compound, space group, system, functional, remark, CBM depth below vacuum [eV]
Hf2Sn3S9Se, "Cm, no. 8", "atomically thin sheet, 1 layer", DFT-LDA, -, 5.56
cubic zinc peroxide(001) slab, -, 9.8 Å film, TM, -, 3.04
CuGeO3 (copper germanate), "C2/m, no. 12", "atomically thin sheet, 2 layers", r²SCAN+D3(BJ), not the ground state, 5.71
Ag2HgGeSe2Te2(110) slab, "Fmm2, no. 42", 15.3 Å film, HSE, -, 4.29
Cs2ZnSnTe4(100) slab, "I-42m, no. 121", 9.0 Å film, HSE12s+SOC, -, 3.53
CsClF6, R-3, "(11-20) surface, 3.9 Å film", r²SCAN, -, 4.84
ordered Cs0.6Rb0.4I, -, "(100)-oriented film, about 8 Å thick ({211} on the underlying cubic axes), with Tl for the outermost Cs", sX-LDA, -, 3.39
MgZrN2(101) slab, "I4_1/amd, no. 141", 4.0 Å film, r²SCAN, -, 2.23
Na2MgSnSe4(100) slab, "I-4, no. 82", 13.8 Å film, DFT-LDA, -, 4.34
Al5P4Sb, I-4, "(100) surface, 8.8 Å film", rev-vdW-DF2, -, 4.60
AgCd2GaSe4(010) slab, "Cm, no. 8", 6.3 Å film, GGA-PBEsol, -, 4.16
Si2GeN4(010) slab, "P2_1/m, no. 11", 7.4 Å film, GGA-PBEsol, -, 4.80
CsHgFCl2(010) slab, "P2_1/m, no. 11", 6.7 Å film, sX-LDA, "doubtful: the cells may differ in a second way, such as a distortion that only some of them made, so their differences needn't come from the stated change", 3.18
NaAlF4 (sodium tetrafluoroaluminate), "Cmcm, no. 63", "(110) face, 3.5 Å film", vdW-DF2, -, 2.92
Cd2ZnSe3, P3m1, "(11-20) surface, 8.4 Å film", PBEsol+D3, -, 4.29
RbScS2, R-3m, "(11-20) surface, 7.6 Å film", r²SCAN+D3(BJ)-ATM, -, 2.19
VPt4S3Se7, "Cm, no. 8", "atomically thin sheet, 1 layer", r²SCAN, doubtful, 4.88
Na2TlNbO4(100) slab, "I-42m, no. 121", 5.9 Å film, HSE, -, 2.91
Cs3Ag2Cl3Br2(100) slab, "I4/mmm, no. 139", 5.1 Å film, BEEF-vdW, -, 2.85
CaZnGe, P63/mmc, "(11-20) surface, 4.2 Å film", GGA-PBEsol, -, 2.69
YO2(010) slab, "C2/m, no. 12", 9.3 Å film, GGA-PBEsol, -, 1.29
ordered AlP0.5As0.5(100) slab, "Pca2_1, no. 29", 10.2 Å film, mTASK, -, 3.43
ordered In1.5Al0.5O3(11-20) slab, "P-6m2, no. 187", 6.8 Å film, HISS, -, 4.03
SnBr2 (tin(II) bromide), "P-3m1, no. 164", "atomically thin sheet, 4 layers", DFT-LDA, -, 4.71
epsilon-HFeO2(100) slab, "Pmn2_1, no. 31", 8.3 Å film, r²SCAN, -, 5.27
Bi3GaO6(001) slab, "P2_1/c, no. 14", 16.2 Å film, HSE, "doubtful: the cells may differ in a second way, such as a distortion that only some of them made, so their differences needn't come from the stated change", 2.54
KNaGdTaO5(100) slab, "P4/nmm, no. 129", 8.5 Å film, r²SCAN, -, 0.89
RbCaCO3F, P-6m2, "(11-20) surface, 5.1 Å film", GAM, -, 1.53
ordered CdSe0.5Te0.5(010) slab, "Cm, no. 8", 8.9 Å film, HSE, -, 3.78
ordered Sn0.4Ge0.6Te(010) slab, "Cm, no. 8", 6.4 Å film, r²SCAN, -, 4.23
InGeO3(10-10) slab, "P-31m, no. 162", 18.5 Å film, GGA-PBEsol, -, 4.43
Li4SSe, P4/mmm, "(101) surface, 6.7 Å film", vdW-DF2, -, 2.03